Simulation summary

Compound & Space group & Theory & Result \\
\hline
tetragonal Ti3AuIn2 & P4/mmm & r2SCAN & CIELAB lightness L* 74; CIELAB a* (+ red, − green) 2; CIE b* -2; C* 2 \\
tetragonal HfPdGa2 & P4/mmm & r2SCAN & density of states at the Fermi level 0.40 per eV per atom \\
Y4NBr3Cl2 & C2/m & r2SCAN+rVV10 & interband contribution to ε2 at 3 eV 3.2; interband contribution to ε2 at 5 eV 1.4 \\
orthorhombic Ca3GaN3 & Cmce & r2SCAN & valence-band separation Ev1 − Ev2 0.00 eV \\